Calculated properties

compound & space group & system & experiment & method & remark & result \\
\hline
Si$_4$TeS$_2$ & No. 31 & - & - & r²SCAN+rVV10 & - & bulk modulus 26 GPa \\
Cs$_2$NaP$_3$O$_9$ & No. 198 & (110) slab & - & r²SCAN & - & surface energy 0.3 J/m² \\
TiPtPb & No. 216 & - & - & r²SCAN & - & magnetic moment 0.0 μB per atom \\
Tl$_3$TaS$_2$ & No. 160 & - & - & rev-vdW-DF2 & - & density 9.72 g/cm³; energy above competing phases 34 meV/atom; states at Fermi level 0.45 per eV per atom \\
MgHg$_2$In$_6$P$_5$S$_4$ & No. 119 & - & - & r²SCAN+rVV10 & - & volume 26 Å³ per atom \\
LiAgBi$_2$O$_4$ & No. 45 & - & - & optB86b-vdW & - & density 8.31 g/cm³; energy above competing phases 66 meV/atom \\
KBeP & No. 129 & temperature: 300 & - & Boltzmann equation in PET-MAD, on a structure that the potential relaxed and DFT didn't & - & share of the lattice thermal conductivity that is tunnelling between modes at 300 K by the Boltzmann equation in a learned potential 1.00 %; share of the heat-carrying phonons' scattering that is by four-phonon collisions at 300 K by the Boltzmann equation in a learned potential 7.0 %; free path beyond which half of the heat is carried at 300 K by the Boltzmann equation in a learned potential 30.0 nm; lattice thermal conductivity along a at 300 K by the Boltzmann equation in a learned potential 12.16 W/(m K); lattice thermal conductivity along b at 300 K by the Boltzmann equation in a learned potential 12.16 W/(m K); lattice thermal conductivity along c at 300 K by the Boltzmann equation in a learned potential 4.06 W/(m K) \\
Ag$_2$Te$_{17}$ & No. 5 & temperature: 600, bands: hse06, carriers: electrons, doping: 19 & - & phonons at Γ and the response to a field (r²SCAN+rVV10) & - & static permittivity, as AMSET was given it 38.8; polar phonon's effective energy 12 meV \\
BaSr$_3$SnSeS$_4$ & No. 1 & - & - & r²SCAN+rVV10 & - & magnetic moment 0.0 μB per atom \\
alpha-yttrium disilicate & No. 2 & (010) slab & - & r²SCAN & - & surface energy 1.0 J/m² \\
Pd$_6$Te & No. 166 & - & - & r²SCAN & - & theoretical band gap 0.0 eV \\
Sc$_2$B$_2$Se & No. 187 & spin-orbit: if heavy & - & phonons alone in r²SCAN, at 300 K & - & phonon-limited resistivity at 300 K 19.34 μΩ cm; mean free path of electrons at 300 K in r2SCAN, with any correction for spin-orbit coupling 8.0 nm \\
La$_6$(B$_3$O$_9$)(BO$_3$)$_3$ & No. 6 & - & La6(B3O9)(BO3)3 (high-temperature monoclinic, P21/m): density = 5.12 g/cm³ (X-ray density) & r²SCAN & - & density 5.03 g/cm³; energy above competing phases 42 meV/atom; cohesive energy 7.03 eV/atom \\
Ag$_2$BeSiO$_4$ & No. 7 & - & - & HSE & or more & least vertical distance from the electrons' band to the next, near its edge, in HSE06 3 eV \\
Be$_2$PH & No. 26 & - & - & TASK & - & theoretical excess of the least direct gap over the band gap in TASK 0.09 eV \\
Ca$_2$PbGe$_3$O$_9$ & No. 2 & spin polarisation off & - & r²SCAN & - & density 5.05 g/cm³; cohesive energy 5.15 eV/atom \\
Ga2Te5 & P4/nnc & temperature: 600, bands: hse06, carriers: holes, doping: 19 & - & strained cells' levels (r²SCAN, without spin-orbit coupling) & - & holes' deformation potential 2.4 eV \\
MnAl12 & Im-3 & (110) surface & - & r²SCAN & - & surface energy 1.3 J/m² \\
NaBaTiTaO6 & R3m & - & - & at 0 K, r²SCAN & - & largest clamped Pockels coefficient r 63.30 pm/V; largest clamped n³r 715.6 pm/V; largest clamped n³r over the permittivity along the field 9.37 pm/V \\
ZnBe$_{26}$O$_{27}$ & No. 216 & - & - & r²SCAN & - & bulk modulus 221 GPa \\
orthorhombic BaSi2 & Pnma & - & - & r²SCAN & - & shear modulus 21 GPa; Young's modulus 51 GPa \\
Sr$_4$Sb$_2$Se & No. 55 & - & - & HSE06 with spin-orbit coupling where it matters, over all directions & - & electron effective mass 0.25 electron masses \\
WMoS$_8$ & No. 1 & start: r²SCAN, carriers: holes & - & G0W0@r²SCAN & or more & hole mass by G0W0, in the heaviest direction 50 mₑ \\
OsV$_2$N$_6$H$_6$ & No. 193 & - & - & r²SCAN+rVV10 & - & density 5.62 g/cm³; energy above competing phases 54 meV/atom; cohesive energy 4.61 eV/atom \\
monoclinic HgAg$_3$PO$_4$ & #5 & carriers: holes & - & HSE06 with spin-orbit coupling where it matters, at 300 K & - & density-of-states mass of the holes in HSE06 0.50 mₑ \\
NHF6 & R3m & - & - & r²SCAN+rVV10 & - & shear modulus 8 GPa; Young's modulus 21 GPa \\
KAu4Ga6 & I4/mmm & - & - & r²SCAN & - & density 9.19 g/cm³; energy above competing phases 28 meV/atom; cohesive energy 3.13 eV/atom; states at Fermi level 0.39 per eV per atom \\
NaScIrH$_6$ & No. 216 & - & - & r²SCAN & - & volume 9 Å³ per atom \\
Cd$_2$Se$_3$S & No. 4 & - & - & r²SCAN & - & shear modulus 22 GPa; Young's modulus 59 GPa \\
MgTi$_2$Ge$_2$O$_9$ & No. 15 & - & - & a fit to the RPA's screening (on r²SCAN's bands) & - & inverse range of the screening 1.45 Å⁻¹ \\
Hg2GaTe3I & P21 & - & - & r²SCAN+rVV10 & - & shear modulus 12 GPa; Young's modulus 32 GPa \\
GaAl$_4$As$_5$ & No. 82 & (100) slab & - & r²SCAN & - & surface energy 1.1 J/m² \\